Calculations on Nb5In3 (Cmmm) with r²SCAN-L yield a density of states within about 0.2 eV of the Fermi level of 0.617 states/eV per atom.
With PBEsol, we obtain for Pt2NiAl3 (R3m) a density of states within about 0.2 eV of the Fermi level of 0.472 states/eV per atom.
With r²SCAN, we obtain for Sr2Cu2CdGe3 (Amm2) a density of states within about 0.2 eV of the Fermi level of 0.458 states/eV per atom.
With r²SCAN, we obtain for MgHg2SeTe2 (Immm) a density of states within about 0.2 eV of the Fermi level of 0.382 states/eV per atom.
With LDA, we obtain for BaPt3Cu2 (P6/mmm) (-1.2% uniaxial strain along [0001]) a density of states within about 0.2 eV of the Fermi level of 0.541 states/eV per atom, an energy relative to the unstrained cell of 1.741 meV/atom and a uniaxial stress, positive in tension of -2.293 GPa.
With HSE06, we obtain for MgGa6Al (P4/mmm) (at 5 GPa) (remark: doubtful: the k-mesh, or the interpolation on it, may be too coarse) a density of states within about 0.2 eV of the Fermi level of 0.301 states/eV per atom.
With PBEsol, we obtain for Li3In2 (R-3m) (+0.5% biaxial strain in the (0001) plane) a density of states within about 0.2 eV of the Fermi level of 0.210 states/eV per atom, an energy relative to the unstrained cell of 0.140 meV/atom and a mean in-plane stress, positive in tension of 0.509 GPa.
Calculations on Lu3Pb7 (Cmmm) with PBEsol yield a density of states within about 0.2 eV of the Fermi level of 0.461 states/eV per atom, a shear modulus (Hill average) of 20.95 GPa, a Young's modulus (Hill average) of 56.07 GPa, a Poisson's ratio (Hill average) of 0.338, a longitudinal speed of sound in a polycrystal of 2.649 km/s and a transverse speed of sound in a polycrystal of 1.309 km/s.